Crystal & Symmetry & Method & Energy width ΔE of the hyperbolic window [eV] & Mean imaginary part of the interband dielectric function from 800 to 2500 nm \\
\hline
Sr2NiIrIn4 & Amm2 & r2SCAN & 0.00 & 33 \\